Computed values

PET-OMat-S (machine-learned potential) run on Ca6Fe2O (calcium iron oxide) in #225 finished: G_VRH = 17.64 GPa, polycrystalline Young's modulus (Hill) = 42.47 GPa, C11 = 37.18 GPa, C12 = 17.28 GPa, C44 = 25.87 GPa, ν (Hill average) = 0.204
N12-SX run on 1T-NbSe2 in P-3m1, -2.4% uniaxial strain along [11-20] finished: DOS within ~0.2 eV of EF = 0.410 states/eV per atom, mean Fermi velocity ⟨vF⟩ = 6.573 10⁵ m/s
HSE06 run on Mn6FeInO2 (manganese iron indium oxide) in #225, (001) in-plane biaxial strain of -3.6%, no out-of-plane cell relaxation finished: highest spin moment of any atom = 3.989 Bohr magnetons
LDA run on MgGa3 in Pm-3m finished: atomic volume = 17.1 Å³/atom
r²SCAN run on Ti-Ag compound Ti2Ag5 in #139 finished: formation energy per atom = -0.03 eV atom⁻¹
RPA@r2SCAN run on Sr2GeO4 in #139 (remark: doubtful: it includes the strain energy of another functional's geometry) finished: formation energy per atom = -2.73 eV atom⁻¹
optB86b-vdW run on Co-Pt-Ni compound Co3Pt2Ni in #156, lattice parameters set to Ru3Pt2Ni values finished: DOS within ~0.2 eV of EF = 1.181 states/eV per atom, spin polarisation in the vicinity of the Fermi level = -68.34 %, highest spin moment of any atom = 1.951 Bohr magnetons
PET-OMAD-S+D3(BJ) (machine-learned potential) run on InSbSSe2 in P3m1, -1% uniaxial strain along [11-20] finished: E_strain = 0.540 meV per atom, uniaxial stress (tension positive) = -0.747 GPa
PET-MAD-S 1.6+D3(BJ) (machine-learned potential) run on C11H6ClO3P in P-1 (remark: without LO-TO splitting) finished: highest-frequency Γ mode without LO–TO splitting = 3251 cm⁻¹
PBEsol run on CaZnO2 (calcium zinc oxide) in #59, ε_biax = -1.2% in the (001) plane finished: electron effective mass = 0.31 m_e
PBEsol run on RhC6N6H3 in P-31m finished: directionally averaged hole effective mass (harmonic mean) = 2.749 m_e, G_VRH = 23.72 GPa, polycrystalline Young's modulus (Hill) = 61.65 GPa, C11 = 75.48 GPa, C12 = 27.27 GPa
HSE06 run on AgAlSe2 in Pna21 finished: formation energy per atom = -0.77 eV atom⁻¹
PBEsol run on Pb2Cd3SnSe6 (lead cadmium tin selenide) in #156 finished: G_VRH = 28.19 GPa, polycrystalline Young's modulus (Hill) = 73.51 GPa, C11 = 97.26 GPa, C12 = 42.09 GPa, C13 = 48.22 GPa, C33 = 90.50 GPa
HSE06 run on Ti-Au compound TiAu4 in #87 finished: theoretical band-gap energy = 0.00 eV
HSE06 run on V5Al2C3 in R-3m finished: atomic volume = 11.0 Å³/atom
AM05 run on Pt-Al compound Pt3Al in #221, ε_biax = -1% in the (111) plane finished: DOS within ~0.2 eV of EF = 0.671 states/eV per atom, mean Fermi velocity ⟨vF⟩ = 3.874 10⁵ m/s